We ran r2SCAN on the silver aluminum fluoride Ag3AlF8 in C222 (-2% strain applied along the [100] axis) and found that its calculated band gap is 0.00 eV. When CoPt2Cu5 intermetallic in I4/mmm is calculated with r2SCAN (remark: doubtful), the spin polarisation near the Fermi level is -11.34 %. When Pd5Ag intermetallic in C2/m ((001)-plane biaxial strain: +2%) is calculated with PBEsol, the volume is 15.2 Å³ per atom. We ran r²SCAN+rVV10 on C8H9NOS in P-1 (P = 4.5 GPa) (remark: doubtful) and found that its mean electron mass is 2.82 electron masses. When methane in I-43m (P = 1.5 GPa) is calculated with vdW-DF, the volume is 8.4 Å³ per atom. We ran DD-r²SCANH on silicon tetrachloride in I-43m (remark: doubtful: the result may owe much to the strain of another method's geometry) and found that its reflectance at 589 nm is 3.713 %, its refractive index at 589 nm is 1.477 and its refractive index at 193 nm is 1.556. When Zr2AuIn3 intermetallic in R-3m is calculated with WC (remark: doubtful), the refractive index at 589 nm is 3.478. We ran vdW-DF-cx on the sodium iron phosphide NaFeP in P4/nmm (P = 4.5 GPa) and found that its density of states within about 0.2 eV of the Fermi level is 0.442 states/eV per atom.